Simulation summary

According to PBEsol, the point defect In_Mg in tetragonal AgCa₄Mg (#123) (dopant: In, 11.1%) has a density of states N(E) averaged over approximately EF ± 0.4 eV of 0.879 states/eV per atom.

According to vdW-DF2, Na substituting for Zr (site 1 of 2) in Hf2Zr2NbN5 (C2) (1 in 6) has a density of states N(E) averaged over approximately EF ± 0.4 eV of 0.289 states/eV per atom.

According to vdW-DF2, a (100) slab of orthorhombic HgMgS₂ (#33) (thickness t = 7.1 Å) has an E_vac − E_VBM of 6.25 eV.

At the PET-MAD-S 1.6 (machine-learned potential) level, trigonal CGePb (#164) shows a V/N of 20.3 Å^3/atom.

At the PBEsol level, a freestanding sheet of I₆Li₂Te shows a lattice constant a of 7.202 angstrom and a thickness between the outermost atoms of 3.385 angstrom.

According to r2SCAN+D3(BJ), tetragonal InS₂SeY₄ (#119) has a formation energy of -1.84 eV atom⁻¹.

According to PBEsol, tetragonal Hf₅Zn₃ (#123) (remark: without LO-TO splitting) has a maximum zone-center phonon frequency (no LO-TO splitting) of 178 1/cm.

According to SevenNet-l3i5+D3(BJ) (machine-learned potential), orthorhombic O₈Sb₂SrZr (#65) has a bulk modulus of 156 GPa.

According to HSE06, a (101) slab of tetragonal CoNi₄ (#87) (thickness t = 8.8 Å) has a density of states N(E) averaged over approximately EF ± 0.2 eV of 0.189 states/eV per atom, a spin polarization near the Fermi level of 12.42 % and a highest spin moment of any atom of 2.241 μB.

At the LDA level, a (001) slab of orthorhombic Au₃Sc (#59) (thickness t = 10.0 Å) (remark: doubtful: it includes the strain energy of another functional's geometry) shows a surface energy per unit area of 1.37 J m-2.

According to EV93, the point defect Al_Co in monoclinic CoNiZr₂ (#11) (dopant: Al, 25%) has a density of states N(E) averaged over approximately EF ± 0.4 eV of 0.817 states/eV per atom.

At the r2SCAN+rVV10 level, ZrCoPt2 (P4/mmm) shows a density of states N(E) averaged over approximately EF ± 0.4 eV of 0.389 states/eV per atom, a spin polarization near the Fermi level of -57.71 % and a highest spin moment of any atom of 1.306 μB.

According to HSE06, the neutral point defect Ti_Cu in tetragonal CuRu₂Ti₃ (#123) (24-atom supercell) has a density of states N(E) averaged over approximately EF ± 0.4 eV of 0.618 states/eV per atom.

According to SevenNet-l3i5 (machine-learned potential), a (110) slab of tetragonal AgPd₂W (#123) (thickness t = 5.9 Å) has a surface energy per unit area of 1.20 J m-2.

At the r2SCAN level, the point defect Te_P (site 3 of 4) in tetragonal Hf₄Ni₃P₈ (#115) (dopant: Te, 6.25%) shows a density of states N(E) averaged over approximately EF ± 0.4 eV of 0.415 states/eV per atom.

According to r2SCAN, the point defect Ta_V in tetragonal B₂V₂Zr (#139) (1/10 substitution) has a density of states N(E) averaged over approximately EF ± 0.4 eV of 0.487 states/eV per atom.

At the WC level, Mg2GaPN4 (Pmn21) (remark: doubtful: it includes the strain energy of another functional's geometry) shows a formation energy of -0.86 eV atom⁻¹.

At the HSE12 level, a (010) film of Ca2PbSnO6 (about 12 Å thick (on the ordered crystal's own axes), with Se for the outermost O) shows a calculated lowest direct band-gap energy E_dir of 2.072 eV.

According to PBEsol, a (001) slab of monoclinic Ga₄O₈Si (#12) (thickness t = 7.5 Å) has a surface energy per unit area of 1.33 J m-2.

According to optB88-vdW, Se substituting for S in Ba2Ca2SbBiS (I4mm) (1 in 5) has a calculated largest eigenvalue gap in the neighborhood of the Fermi level of 0.562 eV and a calculated electronic gap between occupied and empty levels of 0.562 eV.

According to r2SCAN, the neutral point defect Hᵢ in trigonal AlCaF₆In (#149) (27-atom supercell) has a calculated largest eigenvalue gap in the neighborhood of the Fermi level of 2.050 eV and a calculated electronic gap between occupied and empty levels of 1.451 eV.

According to r2SCAN, tetragonal MgPt₂SnSr (#119) has a density of states N(E) averaged over approximately EF ± 0.4 eV of 0.445 states/eV per atom.

At the r2SCAN+rVV10 level, the neutral point defect Te_Ni in rhombohedral NiO₂Te (#166) (32-atom supercell) (remark: doubtful) shows a net spin magnetisation per cell of 1.927 μB.

At the HSE12s level, Li substituting for Al in Pd2Al (Pnma) (1 in 8) shows a density of states N(E) averaged over approximately EF ± 0.4 eV of 0.280 states/eV per atom.